Simulation summary

| Formula | Space group | System | Method | Remark | Result |
|---|---|---|---|---|---|
| amorphous InGaZnO_x (In/Ga/Zn molar ratio 5/1/6) | - | O atom (of a hydroxyl; neighbours Zn at 2.11 Å (which has 5 O), In at 2.15 Å (5 O); H at 0.968 Å; 0.97 Å from the defect) at interstitial H (charge -1; as a hydroxyl; nearest metals In at 2.7 Å, Zn at 2.7 Å, Ga at 2.8 Å, Zn at 2.8 Å and Zn at 3.3 Å) | r2SCAN | not checked against measurements; a learned potential made the glass; it may ionize in a larger cell; metals trap two of the electrons, and in HSE06 such forms are almost never as stable as charge +1; without the cell's charged background, about 0.2 eV higher per unit of positive charge; with the core hole its sign may differ | initial-state O 1s binding-energy shift (relative to its element's mean in the defect-free film) -0.50 eV; initial-state O 1s binding-energy shift (relative to the same atom without the defect) -0.23 eV |
| gaseous V(NEtMe)4 | - | name: tetrakis(ethylmethylamido)vanadium | binary-encounter-Bethe (BEB) theory on G0W0 levels//ωB97X-D3(BJ) | not checked against measurements | total electron-impact ionization cross section at 8 eV 0.218 Å²; total electron-impact ionization cross section at 10 eV 1.62 Å²; total electron-impact ionization cross section at 12 eV 3.50 Å²; total electron-impact ionization cross section at 15 eV 8.74 Å²; total electron-impact ionization cross section at 20 eV 20.3 Å²; total electron-impact ionization cross section at 30 eV 36.7 Å² |
| ordered Mg0.5Zn0.5Se | P-4m2, No. 115 | interstitial titanium atom, an ordered alloy | HSE06 | - | distance from the Ti atom to its nearest neighbour, Se (charge +4) 2.38 Å; distance from the Ti atom to its nearest neighbour, Se (charge +3) 2.46 Å; distance from the Ti atom to its nearest neighbour, Se (charge +2) 2.67 Å; distance from the Ti atom to its nearest neighbour, Zn (charge +1) 2.68 Å |
| reaction Ru(acac)2(CO)2* + H* → Ru(acac)(CO)2* + Hacac* on Al-terminated RuAl(100) precovered with 11.2 H per nm² | - | 1.61 nm² cell, Hacac: acetylacetone (enol), acac: acetylacetonate | r²SCAN+rVV10//rev-vdW-DF2 | the same calculation in rev-vdW-DF2 missed its lab check on clean surfaces' barriers; the barrier may be too low, as DFT didn't follow the whole path; DFT didn't follow the whole path | activation barrier from the separately adsorbed reactants 2.16 eV |
| diamond cubic silicon | - | complex formed by substitutional germanium and an interstitial nitrogen atom, net spin 0 μB at charge +1 and 1 μB at charge 0 | DD-r²SCAN | such values missed their lab check | relaxation energy (charge +1, from the geometry of charge 0) 0.18 eV; Huang Rhys factor (charge +1, from the geometry of charge 0) 9.7; effective phonon energy (charge +1, along the +1/0 configuration coordinate) 18 meV; relaxation energy (charge 0, from the geometry of charge +1) 0.11 eV; Huang Rhys factor (charge 0, from the geometry of charge +1) 4.6; effective phonon energy (charge 0, along the +1/0 configuration coordinate) 23 meV |
| dehydrated a-SiO2 surface carrying free OH groups (1.4 per nm²) alongside strained, exposed Si atoms | - | O atom (bonded to C and Si, and to Si of the surface) of intact adsorbed SiPh(OMe)3, coverage 0.69 per nm² | PBEsol ΔSCF on r²SCAN+rVV10 geometries | its lab check passed, but had no case like this; one small patch, and a learned potential made the glass; the surface is metastable, as it has a lower form; at best metastable, as a reacted form is lower | core-level O 1s binding energy (from the vacuum level of the adsorbate-free surface, calibrated to one measured line) 540.00 eV; core-level O 1s binding-energy shift (relative to the substrate's own line) 1.83 eV |
| SiH3(NMe2) adsorbed on AlN(0001), with OH on three in four of the top Al atoms and H2O on the rest | - | coverage 1.00 per nm², intact | RPBE-D3//r²SCAN+rVV10 | not checked against measurements; the slab has an unscreened polarization field; the surface is metastable, as it has a lower form; at best metastable, as a reacted form is lower in r2SCAN+rVV10 | adsorption energy (negative if bound) -0.53 eV |
| aqueous cleavage of the Si-C bond of Si(OH)F2-CH2SiH3 (a cluster model of SiC or SiCO) by water (helped by NH3) | - | 3 further explicit waters, etchant at 1 mol/L, associative path | PBE0-D3(BJ)/SMD//B3LYP-D4 | this method missed its lab check | Gibbs energy of the reactant complex relative to the separated reactants (25 °C) -8.2 kJ/mol; Gibbs energy of the first transition state relative to the separated reactants (Si-O forms and H transfer, 25 °C) 41.2 kJ/mol; Gibbs energy of the intermediate relative to the separated reactants (adduct, 25 °C) -4.4 kJ/mol; Gibbs energy of the second transition state relative to the separated reactants (Si-C breaks and H transfer, 25 °C) 124.1 kJ/mol; Gibbs energy of the product complex relative to the separated reactants (25 °C) -84.3 kJ/mol |
| the aqueous cleavage of the Ge-Ge bond of GeH(GeH3)2-GeH3 (a cluster model of germanium) by F⁻ with NH4⁺ | - | 3 further explicit waters, etchant at 1 mol/L, its parts already together, direct path with no adduct | ωB97M-V/SMD//B3LYP-D4 | this method missed its lab check; no saddle was found, so a constrained structure stands in for it | electronic energy of the first transition state relative to the separated reactants (Ge-F forms and Ge-Ge breaks) 93.5 kJ/mol |
| Ta4N3 | I4/mmm, No. 139 | chromium-on-tantalum substitution, vacancy-ordered rock-salt structure, the lowest of the inequivalent sites | PBEsol on r²SCAN geometries | not checked against measurements | solution energy (against bulk Cr and bulk Ta) 1.39 eV |
| gaseous S(OtBu)2 | - | name: bis(tert-butoxo)sulfur | binary-encounter-Bethe (BEB) theory on G0W0 levels//ωB97X-D3(BJ) | this method missed its lab check | peak total electron-impact ionization cross section 30.4 Å² |
| gaseous TiCp(NH2)2 | - | name: diamido(cyclopentadienyl)titanium | G0W0@ωB97X-D3(BJ)//ωB97X-D3(BJ) | not checked against measurements | binding energy of occupied level 7 (counted from the highest, with levels of like energy grouped) 13.5 eV; binding energy of occupied level 8 (counted from the highest, with levels of like energy grouped) 13.8 eV; binding energy of occupied level 9 (counted from the highest, with levels of like energy grouped) 15.6 eV; binding energy of occupied level 10 (counted from the highest, with levels of like energy grouped) 17.5 eV; binding energy of occupied level 11 (counted from the highest, with levels of like energy grouped) 18.0 eV; binding energy of occupied level 12 (counted from the highest, with levels of like energy grouped) 22.5 eV |
| hydroxylated anatase TiO2(001), with 4.7 terminal OH per nm² | - | reaction OH* + N2H4 → NHNH2* + H2O (surface group's replacement), 1.28 nm² cell | transition-state theory on rev-vdW-DF2//r²SCAN+rVV10 | not checked against measurements; a barrierless path may exist; the products lie above the transition state | log10 of the rate of crossing the barrier in s⁻¹ (from the gas at 1 Torr, per free site, 100 °C) 2.1; log10 of the rate of crossing the barrier in s⁻¹ (from the gas at 1 Torr, per free site, 200 °C) 1.7; log10 of the rate of crossing the barrier in s⁻¹ (from the gas at 1 Torr, per free site, 300 °C) 1.4; log10 of the rate of crossing the barrier in s⁻¹ (from the gas at 1 Torr, per free site, 400 °C) 1.3; log10 of the rate constant of crossing the barrier in s⁻¹ (from the adsorbed state, 100 °C) 4.5; log10 of the rate constant of crossing the barrier in s⁻¹ (from the adsorbed state, 200 °C) 6.3 |
| the aqueous cleavage of the Si-Si bond of Si(OH)3-SiH3 (a cluster model of silicon) by H3PO4 | - | 3 further explicit waters, etchant at 1 mol/L, associative path | ωB97M-V/C-PCM//B3LYP-D4 | this method missed its lab check | Gibbs energy of the intermediate relative to the separated reactants (adduct, 25 °C) 43.7 kJ/mol |
| carbon | Fd-3m, No. 227 | interstitial hydrogen atom at the Frank partial dislocation bounding an extrinsic stacking fault, Burgers vector 1/3⟨111⟩, line along ⟨110⟩, fault plane (111), core structure: 5/7 ring, with every atom fourfold, one defect per 10.1 Å of line | r2SCAN | - | distance from H to its nearest atom (in the bulk, charge 0) 1.13 Å; Löwdin charge of H (in the bulk, charge 0) 0.22 e; Hirshfeld moment of H (in the bulk, charge 0) 0.04 μB; relaxation volume (in the bulk, charge 0) 5.0 Å³ |
| bulk LaF3 | P-3c1 | etch reaction LaF3(s) + 2 H2O(g) → LaF(OH)2(g) + 2 HF(g) | ωB97M-V//r²SCAN+rVV10 | only r2SCAN+rVV10 has a lab check's verdict | overall reaction energy per atom removed 6.10 eV |